Computed values

According to PBE0, NaMgZnAlS4 (I-4) has a calculated min. direct gap of 4.77 eV, a density of 2.53 g/cc and an E_compound − E_competing phases of 36 meV atom⁻¹.
At the HSE06 level, MgAl2O4 spinel (Fd-3m) shows a calculated min. direct gap of 7.19 eV.
At the HSE06 level, Ba2TiSnO6 (Fm-3m) shows a calculated min. direct gap of 4.54 eV and a calculated electronic band gap E_g with SOC included of 4.48 eV.
At the PBEsol level, beta-zinc pyrovanadate shows a calculated min. direct gap of 2.19 eV.